Crystal; Symmetry; Functional; Result
orthorhombic Ga₂Mg₅; Ibam, orthorhombic; DFT-r2SCAN; "C11 94.5 GPa; C12 28.8 GPa; C13 34.5 GPa; C22 87.7 GPa; C23 30.5 GPa; C33 79.5 GPa"
monoclinic Sr₂Br₃Cl; C2/m, monoclinic; r2SCAN+rVV10; "hole effective mass along [010] 3.8 m_0; hole effective mass along [100] 5.4 m_0; effective mass of holes along c* 27 m_0"
orthorhombic Al₃Ga₃Ti₂; Pmmm, orthorhombic; DFT-r2SCAN; "average QTAIM charge of Ti 1.01 e; average QTAIM charge of Ga -1.00 e; average QTAIM charge of Al 0.33 e"
Ni2CrSe4; P-1; DFT-r2SCAN; "nickel 3d occupation number per atom 8.6; EF-referenced center of mass of the occupied Ni 3d partial DOS -2.62 eV; chromium 3d occupation number per atom 4.8; EF-referenced center of mass of the occupied Cr 3d partial DOS -2.52 eV; selenium 4p occupation number per atom 4.6; EF-referenced center of mass of the occupied Se 4p partial DOS -3.64 eV"
orthorhombic La₃SbO₇; Cmcm, orthorhombic; DFT-r2SCAN; "modulus of rigidity 71.6 GPa; elastic modulus 185 GPa; Poisson's coefficient ν 0.29; crystallographic density Dx 6.41 g/cc; bulk modulus 145 GPa; universal anisotropy 0.11"
tetragonal Ti₄O₅; I4/m, tetragonal; r2SCAN+U shifted to the HSE06 gap; "refractive index for 589 nm light polarised normal to the c axis 3.80; refractive index at 589 nm for light polarized along c 3.44"
tetragonal TcCs₂Br₅Cl; I4mm, tetragonal; r2SCAN+rVV10; me* 2.90 m_0
Ra3In2O5F2; I4/mmm; DFT-r2SCAN; me* 0.30 m_0